First-principles data

fergusonite yttrium niobate, +2.25% shear strain between [100] and [010] by DFT (PBEsol) (remark: doubtful) → conduction-band effective mass 1.33 m₀
Ca4HgTe4S (Immm) by r2SCAN meta-GGA → orientationally averaged effective hole mass (harmonic average) 0.363 m₀
Ag2HfSO6 (Fm-3m, No. 225) by r2SCANh → calculated VBM–CBM gap 3.54 eV
PdCu2Te6 (P-31m, No. 162), +1.5% biaxial strain in the (0001) plane by r2SCAN meta-GGA → calculated VBM–CBM gap 0.00 eV
Co2AgNi5 (P2), +0.75% biaxial strain in the (001) plane by EAM (force field) → average volume per atom 12.0 Å3/atom
AgAuS (Ima2, No. 46), P1 order with 50% unlike pairs by optB88-vdW → conduction-band effective mass 0.13 m₀
TaV5Rh2 (P-4m2, No. 115), -1% biaxial strain in the (001) plane by DFT (PBEsol) → average volume per atom 13.6 Å3/atom
Hf4Al3 (P6/mmm, No. 191), +4.5% biaxial strain in the (0001) plane by r2SCAN meta-GGA → out-of-plane strain ε⊥ for the (0001) orientation -2.228 %